First-principles data

Q: What does HSE06 give for B2 PdBe (Pm-3m) (r2SCAN structure) (remark: the lattice has imaginary phonons at 295 K in one or more functionals)?
A: The areal ballistic conductance for transport normal to the (001) plane is 0.900 ×10¹⁵ S/m², the areal ballistic conductance for transport normal to the (110) plane is 0.875 ×10¹⁵ S/m² and the areal ballistic conductance for transport normal to the (111) plane is 0.900 ×10¹⁵ S/m².

Q: What does r²SCAN+rVV10 give for the ligand transfer F* + SiHCl(CH3)2 → Cl* + SiHF(CH3)2, which hands Cl to a top Al atom (originally bonded to 2 O and 2 F) on fluorinated α-Al$_{2}$O$_{3}$(0001), θ(F) = 10.2 nm⁻² (1.37 nm² surface cell) (remark: not checked against measurements; the starting site has a lower form)?
A: The E$_{ads}$ before reaction (negative = bound) is -0.75 eV, the energy of the separated products relative to the separated reactants is -0.19 eV, the E(adsorbed products) − E(separated reactants) is -0.84 eV and the energy to desorb the gaseous product is 0.65 eV.

Q: What does rev-vdW-DF2 give for a 3-layer stack of BN in Ab Bc Ab stacking (notation starts at the bottom, capitals mark anions, charge added by symmetric dual gating, carriers thermalized at 300 K, structure kept fixed) (remark: not checked against measurements; rough if the carriers fill a light pocket)?
A: The E$_{F}$ − E$_{V}$ at p = 3×10¹³ cm⁻² is -7 meV, the E$_{F}$ − E$_{V}$ at p = 1×10¹³ cm⁻² is 29 meV and the E$_{F}$ − E$_{V}$ at p = 0.3×10¹³ cm⁻² is 63 meV.

Task: estimate the r²SCAN on r²SCAN+rVV10 geometries result for a C atom (bonded to H and 2 C; C-C 1.39 Å) of gaseous benzaldehyde (isolated molecule).
Answer: net Bader charge of the carbon atom in the ground state 0.00 e and Bader atomic charge q(C) in the core-hole final state, hole charge counted -1.24 e

Q: What does ωB97M-V/C-PCM//B3LYP-D4 give for silicon–bromine bond cleavage in SiH$_{3}$-Br by HF under aqueous conditions (3 additional explicit H₂O, etchant at 1 mol L⁻¹, associative reaction path) (remark: this method missed its lab check; no saddle was found, so a constrained structure stands in for it)?
A: The Gibbs energy at 25 °C of the second transition state, where the silicon–bromine bond breaks, referenced to infinitely separated reactants is 8.9 kJ/mol.

Task: estimate the scalar-relativistic CCSD(T) result for a single gas-phase pair of neutral Cl and Ta atoms (most stable electronic state found, E = 0 for the dissociated atoms) (remark: not checked against measurements).
Answer: interatomic potential at 0.9 Å 206.8 eV

Task: estimate the ωB97X-D3(BJ) result for the product complex of the gas-phase reaction Si(OCH3)3(CH2CH2CH3) + SiF(OH)(OSiH3)2 → Si(OCH3)2(CH2CH2CH3)(OSiF(OSiH3)2) + CH3OH (singlet; second reactant: a molecular model of a silanol beside a fluoride; surface modeled: silica).
Answer: hydrogen–oxygen distance for the bond that the reaction forms 0.98 Å and MBO(H–O) for the bond formed during the reaction 0.92

Q: What does transition-state theory on ωB97M-V//r²SCAN+rVV10 give for Si2Cl6 adsorbed on silicon (100) surface, 2×1 dimer reconstruction, with one hydrogen atom on each dimer atom (1.18 nm² supercell) (remark: not checked against measurements)?
A: The decadic logarithm of the molecular desorption rate constant in s⁻¹ at 150 °C is 10.8, the decadic logarithm of the molecular desorption rate constant in s⁻¹ at 250 °C is 12.1 and the decadic logarithm of the molecular desorption rate constant in s⁻¹ at 350 °C is 12.9.

Q: What does PBE0-D3(BJ)/SMD//B3LYP-D4 give for the aqueous oxidation of the Si-H bond of Si(OSiH3)3-H (a cluster model of silicon's native oxide) by H2O2 with HF (microsolvated by 3 additional waters, 1 M etchant with its components preassociated, oxidation via a stepwise route) (remark: this method missed its lab check; the change with temperature is unreliable)?
A: The log10 of the Eyring rate constant per bond (s⁻¹) at 80 °C and 1 M preassociated etchant is -4.1.

Task: estimate the r²SCAN result for chromium incorporated on the zirconium sublattice (Cr$_\text{Zr}$) in monoclinic O$_{2}$Zr (N↑ − N↓ equivalent to 3 μB at q = -1 and 4 μB at q = -2) (remark: one vibration describes it poorly; from an extrapolated curve; such values missed their lab check).
Answer: Huang–Rhys factor on the q = -2 potential energy surface, starting from the q = -1 structure 32

Task: estimate the HSE06 on r²SCAN+rVV10 geometries result for polar o-HfO$_{2}$ with 3.12% of the cations replaced by Ca and 1.56% of the O sites left vacant as compensation ((001)-oriented film at +2% biaxial strain, single Hf$_{31}$CaO$_{63}$ special quasirandom structure) (remark: not checked against measurements).
Answer: theoretical band gap E$_{g}$ (counting any defect levels) 5.17 eV

Q: What does r²SCAN give for polar orthorhombic (Pca21) Hf0.25Zr0.75O2 with Y on 12.5% of the cation sites and compensating vacancies on 3.12% of the O sites (stress-free, one quasi-random Zr21Hf7Y4O62 cell, single domain, axis 1 the long one and 3 along the polarization as counted from fluorite) (remark: not checked against measurements; a more distorted form of the stress-free polar phase is lower)?
A: The C11 is 333 GPa, the C22 is 377 GPa, the C33 is 368 GPa, the C23 is 130 GPa, the C13 is 108 GPa and the C12 is 137 GPa.

Task: estimate the r²SCAN with HSE06 band edges result for boron incorporated on the aluminum sublattice (B$_\text{Al}$) in monoclinic Al$_{7}$N$_{8}$Sc (Cm) (atomically ordered alloy, substitution at the 4b Wyckoff site, 4 neighbouring N atoms, average site–N distance 1.89 Å) (remark: a charge may not be stable; the host's gap may be too narrow).
Answer: transition level ε(1-/0) measured from the VBM 5.28 eV and transition level ε(1-/0) measured down from the CBM 0.06 eV

Q: What does LAK on r²SCAN geometries give for a Ga atom (bonded to 4 O; 3.52 Å from the defect) at an O vacancy holding two H (charge 0; as one H on metal and a hydroxyl; the missing O was bonded to 3 In; nearest metals In at 2.0 Å, In at 2.1 Å, In at 2.3 Å, Zn at 3.0 Å and Zn at 3.2 Å) in amorphous-phase InGaZnO$_{4}$ (remark: such values missed their lab check; a learned potential made the glass; it may ionize in a larger cell; includes a lasting rearrangement of the glass)?
A: The NQCC C_Q for Ga-71 is 26.4 MHz.

Q: What does PBEsol give for Hf$_{0.5}$Zr$_{0.5}$O$_{2}$, tetragonal, S.G. P42/nmc (in-plane lattice fixed to the polar phase's (001) plane at -2% biaxial strain, most stable orientation of this phase, one Hf$_{16}$Zr$_{16}$O$_{64}$ special quasirandom structure) (remark: the same calculation in r2SCAN+rVV10 missed its lab check; functionals disagree widely)?
A: The direction-averaged clamped-strain static permittivity is 60.5, the out-of-plane static permittivity at constant strain, with the four-fold axis perpendicular to the film is 18.5, the minimum principal value of the static relative permittivity tensor at fixed strain is 18.5, the intermediate principal static dielectric constant at constant strain is 67.7 and the largest principal static relative permittivity ε^S is 95.4.

Task: estimate the PBEsol on HSE06 geometries result for a vacancy–carbon defect pair (Vac$_\text{N}$–C$_\text{N}$) in β-N$_{4}$Si$_{3}$ (P6$_{3}$/m) (charge -1, spin 1/2, on the N site with 3 Si at a mean 1.73 Å and the N site with 3 Si at a mean 1.74 Å, about Cs symmetry, nucleus: Si with 2 N at 1.77 Å and 1 C at 1.78 Å, 3.0 Å from the atom with the most spin) (remark: the isotropic part lacks core polarization).
Answer: isotropic ²⁹Si hyperfine parameter A$_{iso}$ -251 MHz and silicon-29 dipolar hyperfine coupling constant (A∥ − A$_{iso}$)/2 -12.8 MHz

Q: What does transition-state theory on rev-vdW-DF2//r²SCAN+rVV10 give for (cyclopentadienyl)tris(dimethylamido)hafnium adsorbed on a full inhibitor layer of trichloro(propyl)silane (bound by Si(nPr)Cl3 + H* → SiC3H7Cl2* + HCl; 2.5 per nm²), less one molecule per cell, on a-HfO$_{2}$ with a surface OH coverage of 6.7 per nm² (surface cell area 1.19 nm², p = 10 Pa) (remark: not checked against measurements; one patch of a glass that a learned potential made; with estimated vibrations)?
A: The log10(equilibrium coverage) of the molecularly adsorbed species at 250 °C, as a fraction of sites and with reactions neglected is -6.8.

Q: What does PBEsol give for H at the bcc Mo Σ17 (530)[001] symmetric tilt grain boundary (solute concentration at the boundary of 1 atom/0.87 nm²) (remark: the same calculation in r2SCAN missed its lab check)?
A: The segregation energy from interstitial solution in bulk molybdenum to the energetically most favourable site (negative if bound) is -0.86 eV.

Q: What does ωB97X-D3(BJ) give for gaseous TiCp(OMe) (name: (cyclopentadienyl)(methoxo)titanium)?
A: The charge on the Ti atom from Hirshfeld population analysis (HPA) is 0.35 e, the Cp ligand charge (Hirshfeld) is -0.10 e, the sum of Hirshfeld atomic charges over the OCH3 ligand is -0.25 e, the Hirshfeld ρ$_{s}$(Ti) is 1.82, the sum of Hirshfeld atomic spin populations over the Cp ligand is 0.16 and the Hirshfeld spin population on the methoxy ligand is 0.02.

Q: What does RPBE + transition-state theory with a kT/h prefactor give for an N dangling bond (backed by two Si and one Ga) near the interface of Si3N4 on the polar faces of Al0.25Ga0.75N (1.5 Å into the amorphous Si3N4 from interface 1, the metal face, (0001), of Al0.25Ga0.75N against Si3N4, total charge 0, reaction: N• + H2 → N-H + H) (remark: one path at one site in one model; the released atom ends up bonded, not free; more than one step, with one saddle converged; not checked against measurements)?
A: The log10 k$_{r}$ (s⁻¹, ZPE-corrected, T = 125 °C) is -11.9 and the log10 k$_{r}$ (s⁻¹, ZPE-corrected, T = 400 °C) is -1.5.

Task: estimate the HSE06 result for substitutional Sb on the Ga site in freestanding GaTe monolayer (remark: not checked against measurements).
Answer: neutral formation energy referenced to solid Sb and solid Ga 1.98 eV

Q: What does r²SCAN+rVV10 give for perovskite SrTiO3 with 1 Mg for Ti and 2 La for Sr in 8 formula units (lowest arrangement found, stress-free, space group P1) (remark: not checked against measurements)?
A: The O character of the VBM is 0.96 and the titanium character of the conduction-band-edge states is 0.93.

Task: estimate the r²SCAN ΔSCF on r²SCAN+rVV10 geometries result for a B atom (in BCl2; bonded to 2 Cl, and to Ge of the surface) of reacted BCl3 (split into BCl2 (on Ge) and Cl (on Ge)) on clean Ge(100)-p(2×2) with buckled dimers (at a coverage of 0.78/nm²) (remark: its lab check passed, but had no case like this; other products may be lower; less sure, as electrons probably drifted into a level that the hole pulls down).
Answer: B 1s core-electron binding energy (CEBE) from the adsorbate-free substrate's vacuum level on a scale anchored to one measured line 195.91 eV

Task: estimate the r²SCAN+rVV10 result for AlCl3 adsorbate on F-modified α-cristobalite SiO2(101) (F: 4.9 nm⁻²) (coverage 0.61 per nm², intact) (remark: not checked against measurements; counts from the monomer, though the vapour can be largely dimers).
Answer: adsorption energy, negative when adsorption is favourable -0.73 eV

Task: estimate the ωB97X-D3(BJ) result for gaseous ZnEt(OEt)⁻ (doublet, anion of: ethoxo(ethyl)zinc) (remark: the ion is at best metastable).
Answer: charge on the Zn atom from Hirshfeld population analysis (HPA) 0.05 e, q$_{Hirshfeld}$(Et) -0.45 e, stockholder (Hirshfeld) charge on the EtO ligand -0.60 e, Hirshfeld ρ$_{s}$(Zn) 0.68, Hirshfeld spin density on the ethyl group 0.18 and Hirshfeld spin on the OEt group 0.14

Q: What does r²SCAN give for an In atom (neighbours O at 2.07, 2.14, 2.14, 2.21 and 2.27 Å; nearest metal Ga at 2.98 Å; 2.26 Å from the defect) at an O vacancy (charge +1; the missing O was bonded to 3 In and 1 Zn; nearest metals In at 2.1 Å, In at 2.3 Å, Zn at 2.6 Å, In at 2.7 Å and Zn at 2.9 Å) in amorphous multicomponent oxide with In, Ga and Zn cations in a mole ratio of 3:1:1 (remark: a learned potential made the glass; it may ionize in a larger cell; this form is never the stable one in HSE06)?
A: The site-projected s spin magnetisation (PAW sphere) is 0.033 electrons, the on-site p spin magnetisation within the PAW radius is 0.016 electrons and the local d spin magnetization in the PAW sphere is 0.003 electrons.

Task: estimate the r²SCAN+rVV10 result for tetragonal (P42/nmc) Hf0.5Zr0.5O2 with Y on 9.38% of the cation sites and P on 9.38% of the cation sites (stress-free, one quasi-random Hf13Zr13Y3P3O64 cell) (remark: the tetragonal cell is distorted, and is tetragonal only on average).
Answer: crystallographic density 7.517 g/cm³ and effective polar phonon frequency ω$_{eff}$ 246 cm⁻¹

Q: What does ωB97M-V//ωB97X-D3(BJ) give for the gas-phase dissociative ionization e⁻ + AlMe2(hfac) → AlMe(hfac) + CH3⁺ + 2 e⁻ (hfac: hexafluoroacetylacetonato) (remark: not checked against measurements)?
A: The 0 K thermochemical threshold energy is 12.35 eV.

Q: What does rev-vdW-DF2 give for adsorbed CH$_{2}$CHCH$_{2}$ on the Ni-terminated (100) surface of δ-Ni$_{2}$Si (axis convention b < a < c)?
A: The nearest-neighbour C_ads–Ni_surf distance is 2.04 Å, the r$_{max}$(C–H), adsorbate-internal bonds is 1.10 Å and the longest C–C bond in the adsorbed species is 1.45 Å.

Task: estimate the rev-vdW-DF2 result for SiHOC(CH3)(CHC(CH3)(O)) adsorbed on Ir(211).
Answer: nearest-neighbour O_ads–Ir_surf distance 2.09 Å, nearest-neighbour C_ads–Ir_surf distance 2.16 Å, nearest-neighbour Si_ads–Ir_surf distance 2.34 Å, longest C–C bond in the adsorbed species 1.51 Å, r$_{max}$(C–O), adsorbate-internal bonds 1.40 Å and internal O-Si bond length of the adsorbate 1.68 Å

Task: estimate the r²SCAN result for Si at the Σ7 (0001) twist grain boundary in hcp Ru (substituting on the most open Ru site, one solute atom per 1.33 nm²) (remark: this method missed its lab check).
Answer: segregation energy relative to a substitutional site in bulk Ru (negative = favorable segregation) -0.62 eV

Task: estimate the r²SCAN result for tetragonal (P42/nmc) ZrO2 with La on 6.25% of the cation sites and H on 3.12% of the anion sites (stress-free, one quasi-random Zr30La2O62H2 cell) (remark: not checked against measurements).
Answer: shortest lattice parameter of the pseudocubic cell 5.124 Å, middle pseudocubic lattice parameter 5.136 Å and maximum pseudocubic lattice parameter 5.251 Å